Calculated properties

We ran rVV10 on Ti3S4Se2 (P3m1, No. 156) (same cell size and shape as Hf3S4Se2) (remark: doubtful: the gap is so narrow that the bands may be crossed or inverted) and found that its calculated smallest direct gap is 0.100 eV.
We ran GW (G0W0@PBE) on ZrCs2Br5I (I4mm, No. 107) and found that its calculated smallest direct gap is 4.506 eV.
When Al2Se3 (Imm2, No. 44) is calculated with SOGGA, the calculated smallest direct gap is 1.273 eV. In experiments on Al2Se3 (defect wurtzite, P63mc), the band gap is 3.1 eV (300 K).
We ran HSE06 on Hg2MgTe3 (Imm2, No. 44) (4 GPa) and found that its calculated smallest direct gap is 1.239 eV.
When Cu4Cs4Te3Se (Cm, No. 8) is calculated with HSE06, the calculated smallest direct gap is 2.571 eV.
We ran r²SCAN on BaO (P42/mnm) and found that its calculated smallest direct gap is 2.222 eV. In experiments on BaO (NaCl type, Fm-3m), the smallest direct gap is 3.98 eV (single crystal, 2 K, direct gap at X point).
When ordered Ga0.5Al0.5N (P-4m2, No. 115) ((001) biaxial strain, ε∥ = +1.6%, ε⊥ = 0) is calculated with QSGW (remark: doubtful: the differences between the cells may be largely numerical noise or rounding), the calculated smallest direct gap is 4.681 eV.
We ran evGW0@r2SCAN on AlBP2 (Pmn2_1, No. 31) (uniaxial [001] strain of +0.8%) and found that its calculated smallest direct gap is 1.562 eV.